GGA-PBEsol predicts that a sheet of BiSbSeTe2 (+1.5% biaxial strain in its plane) has an energy relative to the unstrained cell of 3.324 meV/atom and a mean in-plane stress, positive in tension of 1.126 N/m. optB88-vdW predicts that Hf2Se5TeZr in Cm (+1.5% biaxial strain in the (100) plane) has an energy relative to the unstrained cell of 2.164 meV/atom and a mean in-plane stress, positive in tension of 0.899 GPa. GGA-PBE predicts that Hf3NbO8 in P2/m (+3% uniaxial strain along [010]) has an energy relative to the unstrained cell of 11.02 meV/atom and a uniaxial stress, positive in tension of 9.349 GPa. SevenNet-0 (machine-learned potential) gives NaLaHf2O6 in I-42m (-1% biaxial strain in the (110) plane) an energy relative to the unstrained cell of 3.010 meV/atom and a mean in-plane stress, positive in tension of -3.648 GPa. revPBE+D3(BJ) predicts that ordered NaBr0.25Cl0.75 in Pm-3m (+4.5% biaxial strain in the (001) plane) has an energy relative to the unstrained cell of 17.21 meV/atom and a mean in-plane stress, positive in tension of 2.358 GPa. GFN1-xTB (tight binding) predicts that C3Ti4 in R3m (+2% uniaxial strain along [0001], other dimensions held) has an energy relative to the unstrained cell of 5.520 meV/atom and a uniaxial stress, positive in tension of 7.544 GPa. PET-OMat-S (machine-learned potential) predicts that zinc blende aluminum arsenide (-3% biaxial strain in the (001) plane) has an energy relative to the unstrained cell of 15.19 meV/atom and a mean in-plane stress, positive in tension of -3.532 GPa. PET-MAD-S 1.6 (machine-learned potential) predicts that HfN2W in P-6m2 (-1.6% uniaxial strain along [0001]) has an energy relative to the unstrained cell of 4.478 meV/atom and a uniaxial stress, positive in tension of -8.285 GPa. LDA gives O6Si2Sn in C2 (+2% uniaxial strain along [100]) an energy relative to the unstrained cell of 0.523 meV/atom and a uniaxial stress, positive in tension of 0.709 GPa. LDA gives rock salt cadmium telluride (+1% biaxial strain in the (001) plane, other dimensions held) (remark: doubtful: it includes the strain energy of another functional's geometry) an energy relative to the unstrained cell of 7.517 meV/atom. GGA-PBEsol predicts that Hf2N4TiZr in P2/m (+2% biaxial strain in the (100) plane) (remark: doubtful) has an energy relative to the unstrained cell of 13.17 meV/atom. GGA-PBE gives zinc blende Si0.5Ge0.5 (+0.8% biaxial strain in the (110) plane) an energy relative to the unstrained cell of 1.499 meV/atom and a mean in-plane stress, positive in tension of 1.355 GPa. PET-OMat-S (machine-learned potential) predicts that HfNbO4 in P-4m2 (+1.5% uniaxial strain along [100], other dimensions held) has an energy relative to the unstrained cell of 2.690 meV/atom and a uniaxial stress, positive in tension of 5.099 GPa. SevenNet-0+D3(BJ) (machine-learned potential) gives silicon dioxide (SiO2) in P6322 (+2.4% biaxial strain in the (10-10) plane) an energy relative to the unstrained cell of 10.22 meV/atom and a mean in-plane stress, positive in tension of 4.294 GPa. MACE-MPA-0 (machine-learned potential) gives ordered Sn0.25Ge0.75Te in C2/m (-3.6% uniaxial strain along [100]) an energy relative to the unstrained cell of 4.651 meV/atom and a uniaxial stress, positive in tension of -1.413 GPa. GGA-PBEsol gives O6Pb2SnTi in P4mm (-1.5% biaxial strain in the (001) plane) an energy relative to the unstrained cell of 4.204 meV/atom and a mean in-plane stress, positive in tension of -3.160 GPa. PET-OMat-S (machine-learned potential) gives PdPt2Te3 in Cmc21 (+2% biaxial strain in the (001) plane) an energy relative to the unstrained cell of 6.945 meV/atom and a mean in-plane stress, positive in tension of 2.399 GPa. GFN1-xTB (tight binding) predicts that In3Ga2AlN6 in Cm (+3.6% shear strain between [001] and [010]) has an energy relative to the unstrained cell of 2.114 meV/atom and a shear stress of 1.269 GPa. PET-MAD-S 1.6 (machine-learned potential) gives W3MoGeSi7 in Cm (+2.4% biaxial strain in the (001) plane) an energy relative to the unstrained cell of 21.07 meV/atom and a mean in-plane stress, positive in tension of 10.02 GPa. MACE-MPA-0 (machine-learned potential) gives ordered Mg0.375Zn0.625O in Pm (+1% uniaxial strain along [001]) an energy relative to the unstrained cell of 0.414 meV/atom and a uniaxial stress, positive in tension of 1.085 GPa. MACE-MPA-0 (machine-learned potential) predicts that TaNb2W3C5 in Cm (+2% biaxial strain in the (010) plane, other dimensions held) has an energy relative to the unstrained cell of 16.60 meV/atom and a mean in-plane stress, positive in tension of 10.66 GPa. PET-OMAD-S (machine-learned potential) gives C2TiV in R-3m (+1.12% shear strain between [1-100] and [0001]) an energy relative to the unstrained cell of 0.695 meV/atom and a shear stress of 2.171 GPa. AM05 predicts that CdCs2I6Sn in P4/m (-0.75% biaxial strain in the (100) plane) (remark: doubtful: it includes the strain energy of another functional's geometry) has an energy relative to the unstrained cell of -1.027 meV/atom. PET-MAD-S 1.6 (machine-learned potential) predicts that In3Ga3Al2N8 in Cm (-1.5% biaxial strain in the (100) plane) has an energy relative to the unstrained cell of 6.408 meV/atom and a mean in-plane stress, positive in tension of -5.624 GPa. GGA-PBEsol predicts that Sr3HfTiO7 in I4mm (-2.4% biaxial strain in the (001) plane) has an energy relative to the unstrained cell of 17.39 meV/atom and a mean in-plane stress, positive in tension of -8.754 GPa. SevenNet-0 (machine-learned potential) gives CoLi2Mn3O8 in R3m (+1% biaxial strain in the (0001) plane, other dimensions held) an energy relative to the unstrained cell of 1.630 meV/atom and a mean in-plane stress, positive in tension of 2.497 GPa. SevenNet-l3i5 (machine-learned potential) predicts that brookite TiO2 in Pbca (-0.5% uniaxial strain along [010]) has an energy relative to the unstrained cell of 0.141 meV/atom and a uniaxial stress, positive in tension of -0.832 GPa. GGA-PBE gives GeSiSn in Cm (+1.6% biaxial strain in the (100) plane) an energy relative to the unstrained cell of 5.251 meV/atom and a mean in-plane stress, positive in tension of 1.948 GPa. PET-OMAD-S (machine-learned potential) predicts that CNNbV in P4/mmm (-2.4% biaxial strain in the (001) plane) has an energy relative to the unstrained cell of 27.62 meV/atom and a mean in-plane stress, positive in tension of -20.53 GPa. PBE+D3(BJ) predicts that CuPt-ordered GaAlAs2 in R3m (-1.5% uniaxial strain along [1-100]) has an energy relative to the unstrained cell of 1.757 meV/atom and a uniaxial stress, positive in tension of -1.640 GPa. LDA predicts that fluorite cadmium(II) fluoride in Fm-3m (+0.8% biaxial strain in the (111) plane) has an energy relative to the unstrained cell of 0.607 meV/atom and a mean in-plane stress, positive in tension of 0.946 GPa. SevenNet-0 (machine-learned potential) predicts that O6RuSr2Zr in I4/m (+2.4% uniaxial strain along [100]) has an energy relative to the unstrained cell of 3.490 meV/atom and a uniaxial stress, positive in tension of 3.494 GPa.